First-principles data

At the SCAN level, a Fe2P-type GePt₂(101̄0) slab (17.6 Å film) shows a work function φ of 5.19 eV.
According to r2SCAN+rVV10, an aluminum-on-tin substitution (AlSn) in trigonal Si₃Sn in P3m1 (1 in 9) (remark: doubtful: it includes the strain energy of another functional's geometry) has a substitution energy E_sub of -0.22 eV.
At the PET-OMAD-S (machine-learned potential) level, the (11-20) surface of Mg2Hg2S3Se in R3m (6.3 Å film) shows a surface energy σ of 0.41 J/m^2.
According to GGA-PBEsol, a neutral nitrogen-site vacancy (VN) (site 1 of 4) in monoclinic Ge₂N₈Si₃Sn in C2 (28-atom cell, from the pure elements) has an E_form of 4.05 eV.
According to DFT-LDA, a nanosheet of orthorhombic MoO₆W in Amm2 (1 layer) (remark: doubtful) has a work function φ of 8.84 eV.
According to rSCAN, a sheet of ZrSeTe in R3m (1 layer) (remark: doubtful: it includes the strain energy of another functional's geometry) has an enthalpy of formation of -1.17 eV atom⁻¹.
According to GGA-PBEsol, a silver-on-copper substitution (AgCu) in hexagonal Cu₃Ni₃Sn₂ in P6̄m2 (11.1% Ag) has a N(E) within ~0.4 eV of E_F of 0.525 states/eV per atom.
According to GGA-PBE, trigonal AgPtRu₂ in P3m1 has a N(E) within ~0.4 eV of E_F of 0.708 states/eV per atom.
According to MACE-MPA-0 (machine-learned potential), Al substituting for Sn in Nb4Co4Sn3Pb in P-43m (1 in 6) has a substitution energy E_sub of 0.20 eV.
At the GGA-PBEsol level, a tetragonal AlAs₃In₂(100) slab in I4̄m2 (4.2 Å film) shows a valence band maximum below the vacuum level of 5.20 eV.
According to GGA-PBEsol, a neutral hydrogen interstitial (Hᵢ) in tetragonal Ge₂Pd₂Sr in I4/mmm (25-atom cell) has a largest atomic shift in the host crystal of 0.101 Å.
At the vdW-DF-C09 level, a silicon-on-phosphorus substitution (SiP) in orthorhombic F₃PY₂ in Cmmm (1 in 4) shows a net μ_spin per cell of 1 Bohr magnetons and a max. atomic spin moment m_s of 0.687 Bohr magnetons.
At the Buckingham (force field) level, the (101̄1) surface plane of hexagonal titanium dioxide (TiO₂) in P6₂22 (3.9 Å film) shows a surface energy σ of 0.64 J/m^2. Measurements on TiO2 (rutile, P42/mnm) find a mean surface energy of 2.2 J/m² (surface enthalpy).
According to GGA-PBEsol, tetragonal HfN₂Zr in P4/mmm has a calculated band gap of 0.00 eV.
At the PBE+D3(BJ) level, a nanosheet of monoclinic Hf₂S₈TiZr in C2/m (1 layer) shows a hole eff. mass (directional harmonic avg.) of 0.227 m_e.
At the DFT-LDA level, an orthorhombic Ge₂Si₂TaTi(110) slab in F222 (4.2 Å film) shows a work function φ of 4.67 eV.